Calculated properties

WO3 (space group P21/c), N on O's site, on the 4e site with 2 W neighbours at a mean 1.97 Å | DFT-HSE06 | d_min(N–W), q = -1 1.70 Å | off-center displacement of N (charge state -1) 0.07 Å